Calculated properties

compound & space group & case & functional & remark & result & lab value \\
\hline
Ti7WC4 & R3m, no. 160 & C_{i}^{×} center, supercell size: 24 atoms & optB88-vdW & - & mean density of states in a window of roughly ±0.4 eV centred on EF 0.520 states/eV per atom & - \\
Zn2SnSiO6 & R3, no. 146 & - & rigid-ion Morse (force field) & - & GH 95.94 GPa; Young's modulus E in the Hill approximation 250.9 GPa; maximum zone-centre vibrational frequency of the computational cell 860.1 cm^-1; ΔH_mix relative to ZnSnO3 (R3c) and ZnSiO3 (R3c) 24.71 meV per atom; νH 0.308; isotropic aggregate VP 7.414 km/s & - \\
Ga5Al3N3Sb4As & P3m1, no. 156 & - & SevenNet-0 (machine-learned potential) & - & cell volume per atom 21 Å³/atom & - \\
rutile VO2 & P42/mnm & (100) surface, 9.1 Å film & GGA-PBEsol & - & workfunction 5.7 eV & VO2 (P21/c): work function 4.81 eV \\
hcp Ag & P6_3/mmc, no. 194 & In_{Ag} center, doped with 2.78% indium & GGA-PBE & - & mean density of states in a window of roughly ±0.4 eV centred on EF 0.309 states/eV per atom & - \\
BiSb3Se3Te3 & P1, no. 1 & Se_{Sb}^{×} center (next to 3 Se and 3 Te), supercell size: 30 atoms & r2SCAN+D3(BJ) & - & average outward displacement of the defect's nearest neighbors 0.009 Å; maximum host-atom displacement 0.382 Å & - \\
YPt2Si2 & P4/nmm, no. 129 & (100) facet, 4.2 Å thick layer & GGA-PBE & - & workfunction 4.3 eV & - \\
SrBi2O6 & P-31m, no. 162 & (11-20) facet, 11.1 Å thick layer & HSE06 & - & electron affinity χ 5.8 eV & - \\
SnSi4Ge5 & Cm, no. 8 & V_{Si}^{×} center (site 2 of 4), supercell size: 30 atoms & GFN1-xTB (tight binding) & - & mean density of states in a window of roughly ±0.4 eV centred on EF 0.355 states/eV per atom & - \\
Ta2N2SeS & P4mm, no. 99 & - & GGA-PBEsol & - & theoretical VBM–CBM gap 0.0 eV & - \\
SrCaTi2O6 & Fm-3m, no. 225 & - & r²SCAN & - & density 4.539 g/cm^3; average nearest-neighbor distance 2.101 Å; unit-cell edge length a 7.761 Å; average distance d_avg from Sr to the 12 nearest atoms 2.744 Å; average distance d_avg from Ca to the 12 nearest atoms 2.744 Å & - \\
SrMg2FeH8 & P-3m1, no. 164 & - & GGA-PBEsol & - & cell volume per atom 9 Å³/atom & - \\
zinc-blende SiGe & - & F_{i}^{×} center, 32-atom host supercell, Ge-rich regime & r²SCAN & - & ΔEf -1.2 eV & - \\
TiWRu2 & P4/mmm, no. 123 & (110) facet, 12.5 Å thick layer & GGA-PBEsol & - & average nearest-neighbor distance 2.584 Å; height difference between the highest and lowest nuclei in the film 10.85 Å; shortest interatomic distance 2.524 Å & - \\
Lu2FeAl3 & R-3m, no. 166 & V_{Lu}^{×} center, supercell size: 24 atoms & GGA-PBE & - & average outward displacement of the defect's nearest neighbors -0.002 Å; maximum host-atom displacement 0.207 Å & - \\
MgCl2 & Pmma, no. 51 & - & TPSS & doubtful & reciprocal of the direction-averaged inverse hole effective mass 1.335 m₀ & - \\
InAl4Sb5 & R3m, no. 160 & - & PET-OMat-S (machine-learned potential) & - & cell volume per atom 31 Å³/atom & - \\
TiAl3O6 & R3, no. 146 & - & GGA-PBEsol & - & max. atomic spin moment ms 0.860 Bohr magnetons & - \\
W4Ag & I4/mmm, no. 139 & (110) facet, 9.1 Å thick layer & LDA & - & mean density of states in a window of roughly ±0.2 eV centred on EF 0.773 states/eV per atom & - \\
PdNiSi2 & P2_1/m, no. 11 & (010) facet, 5.1 Å thick layer & r²SCAN & doubtful: it includes the strain energy of another functional's geometry & E_surf 1.5 J m-2 & - \\
InGaPAs & R3m & neutral Ga-on-In antisite, 28-atom cell, from the pure elements & LDA & doubtful: it includes the strain energy of another functional's geometry & ΔEf 0.0 eV & - \\
Sn2GeSi5 & Pm, no. 6 & Si_{i}^{×} center, 32 atoms per supercell, pure elements as reference & LDA & - & ΔEf 2.3 eV & - \\
MoRh & R-3m, no. 166 & V_{Rh}^{×} center, -1% biaxial strain in the (0001) plane (cubic {111}), 32-atom supercell, Mo-rich conditions & PET-MAD-S 1.6 (machine-learned potential) & - & ΔEf 2.8 eV & - \\
GaAl2P3 & Imm2, no. 44 & (010) facet, 11.6 Å thick layer & HSE06@PBE & - & ionisation energy 6.0 eV & - \\
alpha-cristobalite-like CO2 & P4_12_12, no. 92 & - & GGA-PBE & doubtful: it includes the strain energy of another functional's geometry & formation energy -0.8 eV atom⁻¹ & - \\
rock-salt PbSe & Fm-3m & (110) surface, 13.2 Å film & WC & - & electron affinity χ 3.7 eV & PbSe (Fm-3m): electron affinity 4.2 eV \\
MgZn3O4 & Cm, no. 8 & (010) facet, 6.5 Å thick layer & PET-MAD-S 1.6 (machine-learned potential) & - & E_surf 1.2 J m-2 & - \\
GaAl3O6 & R3 & neutral Ga vacancy, 40-atom cell & r²SCAN & - & net μ_spin per cell 3 Bohr magnetons; max. atomic spin moment ms 0.501 Bohr magnetons & - \\
V2MnFe & P4/mmm, no. 123 & (110) facet, 6.0 Å thick layer & r²SCAN & doubtful & net spin moment 0.2 μB/atom & - \\
Ge5Si & P3m1 & Ga substituting for Ge (site 7 of 10), 10% Ga & rev-vdW-DF2 & - & theoretical E_LUMO − E_HOMO 0.000 eV & - \\
Zn3CoBr8 & - & nanosheet & GGA-PBEsol & - & max. atomic spin moment ms 2.369 Bohr magnetons & - \\
GaS & P-6m2, no. 187 & nanosheet, 2L & PBE+D3(BJ) & - & cleavage energy Ecl 0.3 J m-2 & - \\